{"formula": "intermetallic AgAl", "sg": "P-6m2", "case": "(11-20) surface, 5.8 Å slab", "xc": "GGA-PBE", "work function [eV]": 4.02}
{"formula": "SrPd2Ge2 (strontium palladium germanide)", "sg": "I4/mmm", "case": "(100) surface, 4.4 Å slab", "xc": "GGA-PBEsol", "work function [eV]": 3.74}
{"formula": "HfZrNbN3 (hafnium zirconium niobium nitride)", "sg": "Imm2", "case": "(010) surface, 6.7 Å slab", "xc": "GGA-PBE", "work function [eV]": 2.38}
{"formula": "iron tetraboride", "case": "(010)-oriented film, ca. 8 Å thick, outermost boron exchanged for phosphorus", "xc": "GGA-PBEsol", "work function [eV]": 5.22}